L12 ScAl3
functional: PBE+D2
V/N: 17.2 Å³ per atom

SnCN2 (R-3m, rhombohedral)
functional: r2SCAN
V/N: 16.2 Å³ per atom